Calculated properties

With r2SCAN+rVV10, we obtain for the (110) surface plane of In7AlSb8 in F-43m (outermost layer In3AlSb4, subsurface In4Sb4 and, on the other side, outermost layer In4Sb4, subsurface In3AlSb4) a γ_avg of 0.57 J/m^2 and a mean surface stress (fxx + fyy)/2 (tension positive) of 0.5 N/m. Calculations on a random substitutional alloy of Ba3VAsO8 in R-3m with r2SCAN meta-GGA yield a volume per atom of 15.8 Å³/atom.